First-principles data

formula	space group	functional	result
NaCu2AmF8	I422, No. 97	r²SCAN+U	distance between the nearest copper and fluorine atoms 1.90 Å; distance between the nearest americium and fluorine atoms 2.36 Å; distance between the nearest sodium and fluorine atoms 2.40 Å
YScRh2	Fm-3m, No. 225	r2SCAN meta-GGA	distance between the nearest scandium and rhodium atoms 2.87 Å; distance between the nearest yttrium and rhodium atoms 2.87 Å
Ba8Sr3	C2/m, No. 12	r2SCAN meta-GGA	shortest Sr–Sr bond length 4.26 Å; shortest Ba–Ba bond length 4.27 Å; distance between the nearest barium and strontium atoms 4.31 Å
CuSiF6·4H2O	P21/c	r²SCAN+U+rVV10	distance between the nearest hydrogen and oxygen atoms 0.97 Å; distance between the nearest hydrogen and fluorine atoms 1.61 Å; distance between the nearest silicon and fluorine atoms 1.69 Å; distance between the nearest copper and oxygen atoms 1.97 Å